DFT results

Task: estimate the r2SCAN+rVV10 result for Cs₂LiS₄Sb (#121).
Answer: hydrostatic charge constant (dh) 0.0 pC/N, maximum shear piezoelectric coefficient 38.8 pC/N and highest piezoelectric coupling k² for thickness-shear vibration 8.6 %

Task: estimate the DFT (r2SCAN) result for B₃Na₃O₉Sm₂ (#40).
Answer: hydrostatic charge constant (dh) 2.0 pC/N, minimum principal piezoelectric strain coefficient for a field along the polar axis -2.0 pC/N, maximum shear piezoelectric coefficient 32.6 pC/N and highest piezoelectric coupling k² for thickness-shear vibration 17.4 %

Q: What does r2SCAN+rVV10 give for wurtzite magnesium telluride (#186)?
A: The hydrostatic charge constant (dh) is 0.1 pC/N, the minimum principal piezoelectric strain coefficient for a field along the polar axis is -3.6 pC/N, the maximum shear piezoelectric coefficient is 10.7 pC/N and the highest piezoelectric coupling k² for thickness-shear vibration is 2.7 %.

Task: estimate the r2SCAN+rVV10 result for BaK₂S₄Sn (#8).
Answer: hydrostatic charge constant (dh) 3.7 pC/N, maximum shear piezoelectric coefficient 61.4 pC/N and highest piezoelectric coupling k² for thickness-shear vibration 28.0 %